First-principles data

When Zn4Cd2SnO8 (I4/mmm) is calculated with HSE06 hybrid DFT (remark: doubtful: the cell and its end members may not have kept one structure), the mixing energy relative to Cd6SnO8 and Zn6SnO8 in the Fm-3m structure is 74.76 meV per atom.